First-principles data

Calculations on YAl3 (No. 194) with RPBE + defect scattering theory (remark: not checked against measurements; this defect holds the excess only above a site fraction of about 1e-08 at 400 °C) yield a Δρ_0 per at.% excess Y, Y_Al antisite-compensated, dilute limit of 44.9 μΩ-cm.